Simulation summary

(010)-oriented CaSb<sub>2</sub> surface (P2<sub>1</sub>/m), 8.6 Å film
functional: PET-OMat-S (machine-learned potential)
specific surface energy: 0.42 J/m^2

L12 Ni3Fe (Pm-3m), (111) surface, 8.1 Å film
functional: EAM (force field)
specific surface energy: 1.74 J/m^2

(100)-oriented ScGdO<sub>3</sub> surface (Pnma), 11.5 Å film
functional: rigid-ion Morse (force field)
specific surface energy: 1.43 J/m^2

(11-20)-oriented Al<sub>3</sub>P<sub>2</sub>As surface (P3m1), 7.8 Å film
functional: PBEsol
specific surface energy: 0.90 J/m^2